First-principles data

Compound	Symmetry	Case	Functional	Remark	Complete disordering temperature (MLIP-based cluster expansion, scaled to DFT) [K]
LiLaBiSb	P4/nmm	pair: Bi Sb	PET-MAD scaled to r2SCAN+rVV10, in a cluster expansion on structures that the potential relaxed and DFT didn't	or higher	4000
MgPdAl$_{2}$	Cmcm, orthorhombic	pair: Al Mg	PET-MAD scaled to r2SCAN, in a cluster expansion on structures that the potential relaxed and DFT didn't	or higher	4000